{"formula": "Al1 Ca2 Ni3 Si4", "sg": "P4̄m2", "case": "neutral Ni vacancy defect (Vac_{Ni}) (5-fold site), 30-atom cell, from the pure elements", "xc": "HSE06 hybrid DFT", "remark": "doubtful: it includes the strain energy of another functional's geometry", "defect formation energy [eV]": 1.9}
{"formula": "ordered Sc₀.₈₇₅In₀.₁₂₅N", "sg": "Pmmm", "case": "neutral N vacancy defect (Vac_{N}) (site 2 of 5), 32-atom cell, from the pure elements", "xc": "r2SCAN meta-GGA", "defect formation energy [eV]": 4.1}